## NH₂- and NH-covered beta-phase Si₃N₄(0001) (6.0 and 6.0 per nm², respectively), surface N atom (bonded to 2 H and Si, and to Zr of the adsorbate; 0.2 Å above the adsorbate-free surface's top heavy atom) beside the adsorbed product of the step N-H* + Zr(NMe2)4 → N-Zr(NMe2)3* + HNMe2, coverage 0.67 per nm²
HSE06 ΔSCF on r2SCAN+rVV10 geometries results
remark: its lab check passed, but had no case like this; the product may have lower forms
N 1s core-level binding energy (CLBE, from the surface's pre-adsorption vacuum level, aligned to one measured peak): 402.59 eV
N 1s relative binding energy (substrate line set to zero): 2.15 eV

## loss of CO from gas-phase FeCl₂(CO)₃⁺ to form FeCl₂(CO)₂⁺
ωB97M-V//ωB97X-D3(BJ) results
remark: not checked against measurements; a ground state's spin is unsure
energy of dissociation at 0 K: 0.46 eV

## gas-phase dissociative electron attachment e⁻ + InMe(iPr) → InMe + iPr⁻
B2GP-PLYP-D3(BJ)//ωB97X-D3(BJ) results
remark: not checked against measurements
thermochemical reaction threshold ΔE(0 K): 1.02 eV

## an O vacancy in a stack of monoclinic ZrO2(010) between TiN(001) electrodes with 5.5 more O per nm², 2.0 Å from the electrode's outer plane at interface 2, at a site bonded to 1 Ti + 2 Zr, 9.2×10¹³ per cm²
LAK results
remark: one site in one model; the defect moves or rebonds away from this site; includes a wider rearrangement of the stack; not checked against measurements
E_f at the electrode's EF (O₂ molecule reference): 2.74 eV
energy to scavenge this O into the electrode by exchange with an inner N, which moves towards or into the interface (ΔE < 0 favourable): 2.05 eV
scavenging energy for moving this site's O into an existing N vacancy in the electrode (negative = favourable): -1.99 eV
E(O moved to nearer interface) − E(O at this site): 0.78 eV

## clean Ru(0001), band of the C-H stretch of CH3 bonded to three Ru (one mode per cell) at the reacting site before the step Me* + H* → CH4 (earlier: CH4 dissociates at a bond to H), 1.0 nm² cell
DFT-PBEsol results
remark: such values missed their lab check in r2SCAN+rVV10
harmonic frequency: 2848 cm⁻¹

## anatase TiO2 with 2 Al for Ti and 1 Mo for Ti in 16 formula units, lowest arrangement found, stress-free, space group P-4m2, the ideal anatase cell's axes a ≤ b
PBEsol on r2SCAN+rVV10 geometries results
remark: not checked against measurements
average Born effective charge of Mo along the a axis: 6.68 e
⟨Z*bb⟩ of Mo: 6.68 e
mean Mo Born charge Z* parallel to the c axis: 7.55 e
average Born effective charge of O along the a axis: -3.04 e
⟨Z*bb⟩ of O: -3.04 e
mean O Born charge Z* parallel to the c axis: -2.69 e

## sublimation 1/4 Zn4(dmae)4(Me)4(s) → ZnC5H13NO(g), molecular crystal, space group P42/n, 2 formula units per primitive cell
r2SCAN+rVV10//rev-vdW-DF2 results
remark: the same calculation in rev-vdW-DF2 missed its lab check on differences between like compounds
ΔE_sub (static, no vibrations): 145.2 kJ mol⁻¹
latent heat of sublimation at 298 K: 140.4 kJ mol⁻¹

## α-quartz SiO2 in P3221, C on O's site next to interstitial F, in its lowest form at each charge
hybrid DFT (HSE06) results
remark: the supercell may bias an open shell's anisotropy; not checked against measurements
lowest principal elastic dipole moment at charge 0 (positive sign: defect expands the lattice): 0.5 eV
intermediate eigenvalue of the elastic dipole tensor in charge state 0 (positive for lattice expansion): 3.0 eV
largest principal value of the elastic dipole tensor in charge state 0 (positive for lattice expansion): 7.2 eV

## gaseous neopentasilane (Si5H12), Si atom (bonded to 3 H and Si; one of 4 alike), isolated molecule
PBEsol ΔSCF on r2SCAN+rVV10 geometries results
Si 2p3/2 CEBE (vs. vacuum, calibrated to one measured line): 106.29 eV
Si 2p3/2 chemical shift referenced to the silicon atom bonded to 4 H in the free SiH₄ molecule: -0.81 eV

## H_i in a-In-Ga-Zn-O (In:Ga:Zn = 3:1:1), charge -1, with H bonded to In at 1.80 Å, In at 2.18 Å, and 2.56 Å from the nearest O
DFT (r2SCAN) results
remark: a learned potential made the glass; this method's wavenumbers just missed their lab check
highest harmonic vibrational frequency of H: 1480 cm⁻¹
net Bader charge of H: -0.40 e

## diamond cubic silicon in Fd-3m, (B_{Si}–In_{Si}) defect complex, charge 0, C3v symmetry
PBEsol at r2SCAN's lattice results
remark: the structure may be metastable in r2SCAN; the ground state's spin is unsure
mean B–Si distance over 3 neighbors of the defect B atom in a 64-site cell with one k-point: 2.031 angstrom

## hydroxylated anatase TiO₂ (001) facet with 4.7 singly coordinated OH groups per nm², surface O atom (bonded to H and Ti, and to Ti of the adsorbate; donating an H bond to O; 0.2 Å below the adsorbate-free surface's top heavy atom) beside the adsorbed product of the step O-Ti(NMe2)3* + H2O → O-Ti(NMe2)2(OH)* + HNMe2 (earlier: Ti(NMe2)4 binds at O-H and loses NMe2 as HNMe2), coverage 0.78 per nm²
r2SCAN+rVV10 results
remark: the real surface's full reconstruction is left out; the product may have lower forms
length of the O–H bond: 0.98 angstrom
length of the O–Ti bond: 1.85 angstrom
bond length between surface O and adsorbate Ti: 2.26 angstrom
H···A contact length of the donated hydrogen bond (A = O): 2.03 angstrom